Calculated properties

Calculations on Si on the C site in 4H-silicon carbide (space group #186) (4H polytype, charge +1, nearly C3v symmetry) with r2SCAN meta-GGA (remark: may depend on the cell's size and k-points) yield an average Si–Si bond length over 4 bonds to the defect Si of 2.174 Å and a total magnetic moment (spin contribution) of 1 μ_B.

Calculations on interstitial Si in Si (silicon) (q = +2, point group Td) with HSE06 at r2SCAN's lattice yield an average Si–Si bond length over 4 bonds to the defect Si in a 64-site supercell with one k-point of 2.464 Å.